Calculated properties

BEEF-vdW run on Sr3Cu2Ga7 [#12] finished: near-Fermi-level density of states (DOS, window half-width ≈ 0.4 eV) = 0.404 states/eV per atom
DFT-PBEsol run on AgMnTiS4 [Imma], neutral Mn interstitial, 28-atom cell finished: near-Fermi-level density of states (DOS, window half-width ≈ 0.4 eV) = 0.514 states/eV per atom, spin polarization near EF = -11.32 %, net spin magnetic moment per cell = 3.752 μB, largest atomic spin magnetic moment = 3.603 μB
r2SCAN+D3(BJ) run on TaW3SSe7 [#8] finished: near-Fermi-level density of states (DOS, window half-width ≈ 0.4 eV) = 0.244 states/eV per atom
DFT-HSE06 run on SrLaAg2Ge2 [P-3m1] finished: near-Fermi-level density of states (DOS, window half-width ≈ 0.4 eV) = 0.511 states/eV per atom
DFT-PBEsol run on MgZr2Al [#123], neutral Al-on-Mg antisite defect (AlMg), 36-atom cell finished: near-Fermi-level density of states (DOS, window half-width ≈ 0.4 eV) = 0.744 states/eV per atom
HSE12s run on V2W3C2N3 [#156], substitutional O on the N site (O_N) (next to 6 W), 1 in 12 finished: near-Fermi-level density of states (DOS, window half-width ≈ 0.4 eV) = 0.233 states/eV per atom
DFT-PBEsol run on Ti3Mn8Al [P3m1], V substituting for Ti (next to 3 Al, 12 Mn and 1 Ti), 1 in 9 finished: near-Fermi-level density of states (DOS, window half-width ≈ 0.4 eV) = 1.148 states/eV per atom
optB86b-vdW run on Mg6IrZn [#139], substitutional Sn on the Zn site (SnZn), 1 in 9 finished: near-Fermi-level density of states (DOS, window half-width ≈ 0.4 eV) = 0.329 states/eV per atom
HISS run on AgSnBi [R-3m], neutral Ag-on-Sn antisite, 24-atom cell finished: near-Fermi-level density of states (DOS, window half-width ≈ 0.4 eV) = 0.193 states/eV per atom
DFT-PBEsol run on Ba4CoNi3Ga8 [#8] finished: near-Fermi-level density of states (DOS, window half-width ≈ 0.4 eV) = 0.634 states/eV per atom, E_mix (ref. BaNiGa2 and BaCoGa2, both Cmcm) = -0.502 meV per atom
r2SCAN+rVV10 run on Sr3Ca5 [#65], substitutional Y on the Sr site (YSr) (next to 10 Ca and 2 Sr), 8.33% Y finished: near-Fermi-level density of states (DOS, window half-width ≈ 0.4 eV) = 1.162 states/eV per atom
MS0 run on Nb3Te4 [#176], substitutional Br on the Te site (BrTe) (6-fold site), 1 in 16 finished: near-Fermi-level density of states (DOS, window half-width ≈ 0.4 eV) = 0.387 states/eV per atom